{"formula": "P42/mnm SnO2(110) on Pm-3m LaAlO3(110), fit 2", "xc": "r²SCAN+rVV10", "work of separation [J/m²]": 1.30, "shortest distance across [Å]": 1.87, "interface dipole [eV]": 2.10}
{"formula": "Ta (110) on a MoP (101̄0) substrate", "xc": "r²SCAN+rVV10", "work of separation [J/m²]": 4.93, "shortest distance across [Å]": 2.38, "contact potential [eV]": -0.430}
{"formula": "Cr₂AlC (0001) on a LiF (100) substrate", "xc": "r²SCAN+rVV10", "remark": "this method failed a lab check: work of separation", "work of separation [J/m²]": 0.395}
{"formula": "Pt (111) on a Nb₃Te₄ (112̄0) substrate, fit 2", "xc": "r²SCAN+rVV10", "work of separation [J/m²]": 1.99, "shortest distance across [Å]": 2.50, "contact potential [eV]": 1.26}
{"formula": "film of Ir (111) on thortveitite-structured Y₂Si₂O₇ (110)", "xc": "r²SCAN+rVV10", "remark": "this method failed a lab check: a work of adhesion's change between two substrates", "work of separation [J/m²]": 1.12, "work of adhesion (at most twice the metal's surface energy) [J/m²]": 1.12, "contact angle [degrees]": 128}
{"formula": "CaMoO₄ (001) on a Cu₂WS₄ (001) substrate", "xc": "r²SCAN+rVV10", "work of separation [J/m²]": 0.396, "shortest distance across [Å]": 3.02, "interface dipole [eV]": 0.548}
{"formula": "Hf (0001) on an YMg (110) substrate, fit 2", "xc": "r²SCAN+rVV10", "work of separation [J/m²]": 2.75, "shortest distance across [Å]": 2.97, "contact potential [eV]": 0.933}
{"formula": "Ca (111) on an Er (0001) substrate", "xc": "r²SCAN+rVV10", "work of separation [J/m²]": 1.52, "shortest distance across [Å]": 3.39, "contact potential [eV]": -0.396}
{"formula": "Pt (111) on a ZrC (100) substrate", "xc": "r²SCAN+rVV10", "work of separation [J/m²]": 3.55, "shortest distance across [Å]": 2.08, "contact potential [eV]": 1.76}
{"formula": "Y₂BiO₂ (001) on a LiZn (100) substrate", "xc": "r²SCAN+rVV10", "work of separation [J/m²]": 1.59, "shortest distance across [Å]": 2.63, "contact potential [eV]": 1.60}
{"formula": "I-43d Y2C3(100) on Fm-3m BaO(100)", "xc": "r²SCAN+rVV10", "remark": "this method failed a lab check: work of separation", "work of separation [J/m²]": 0.937}
{"formula": "Pm-3m TaIr3(100) on Fm-3m PaAs(100)", "xc": "r²SCAN+rVV10", "work of separation [J/m²]": 4.45, "shortest distance across [Å]": 2.48, "contact potential [eV]": 1.67}
{"formula": "Fm-3m Pt(111) on Cmcm NbB(010), fit 3", "xc": "r²SCAN+rVV10", "work of separation [J/m²]": 5.62, "shortest distance across [Å]": 2.52, "contact potential [eV]": 1.74}
{"formula": "P63mc BeO(10-10) on Pnma YAlO3(110)", "xc": "r²SCAN+rVV10", "work of separation [J/m²]": 1.90, "shortest distance across [Å]": 1.63, "interface dipole [eV]": 1.90}
{"formula": "Pd₇Se₂ (101̄) on a MgSb₂O₆ (001) substrate", "xc": "r²SCAN+rVV10", "remark": "this method failed a lab check: work of separation", "work of separation [J/m²]": 1.66}
{"formula": "P42/mnm CoGa3(001) on F-43m AlSb(100)", "xc": "r²SCAN+rVV10", "remark": "this method failed a lab check: work of separation", "work of separation [J/m²]": 2.52}
{"formula": "Im-3m Nb(110) on C2/m TaAs2(20-1)", "xc": "r²SCAN+rVV10", "work of separation [J/m²]": 4.51, "shortest distance across [Å]": 2.61, "contact potential [eV]": -0.507}
{"formula": "RbF (100) on a ScVO₄ (101) substrate", "xc": "r²SCAN+rVV10", "work of separation [J/m²]": 0.820, "shortest distance across [Å]": 2.05, "interface dipole [eV]": -1.88}
{"formula": "Pt (111) on a CaO (100) substrate", "xc": "r²SCAN+rVV10", "remark": "this method failed a lab check: work of separation", "work of separation [J/m²]": 1.28}
{"formula": "P63/mcm Ta5N6(10-12) on P-31m CaSb2O6(10-11)", "xc": "r²SCAN+rVV10", "remark": "this method failed a lab check: work of separation", "work of separation [J/m²]": 3.04}
{"formula": "KF (100) on a PbTi₃O₇ (100) substrate", "xc": "r²SCAN+rVV10", "work of separation [J/m²]": 0.764, "shortest distance across [Å]": 2.01, "interface dipole [eV]": -1.39}
{"formula": "NaCl (100) on a NaErS₂ (101̄4) substrate, fit 3", "xc": "r²SCAN+rVV10", "work of separation [J/m²]": 0.251, "shortest distance across [Å]": 2.93, "interface dipole [eV]": -0.502}
{"formula": "ScPdSb (100) on a Ge (100) substrate", "xc": "r²SCAN+rVV10", "work of separation [J/m²]": 1.60, "shortest distance across [Å]": 2.48, "interface dipole [eV]": -0.561}
{"formula": "Rh (100) on a BaMoO₃ (100) substrate", "xc": "r²SCAN+rVV10", "work of separation [J/m²]": 2.76, "shortest distance across [Å]": 2.11, "contact potential [eV]": 1.93}